DD-PBE0 on HSE06 geometries predicts that La on Hf's site in HfZrO4 [Pc] (polar orthorhombic phase, Hf and Zr in alternate (001) planes, charge +2, spin 3/2, about C1 symmetry, nucleus: Zr with 7 O at 2.03 to 2.28 Å, 8.26 Å from the atom with the most spin) (remark: a lower, rearranged state exists; the defect's images may have set the spin's place; the isotropic part lacks core polarization) has a ⁹¹Zr dipolar hyperfine term T (A∥ = a_iso + 2T) of -1.87 MHz.